Simulation summary

## diamond-cubic Ge, substitutional N dopant adjacent to a substitutional N dopant (N_{Ge}–N_{Ge}), at the measured lattice, charge 0, D3d symmetry, local vibrational mode: the 2nd highest of 3, shared by the defect's N and N, 2-fold degenerate
DFT (r2SCAN) results
remark: a nearby empty level may soften the modes too much; the cell may be too small
harmonic isotopic shift on replacing both ¹⁴N atoms of the defect with ¹⁵N: -17.5 cm-1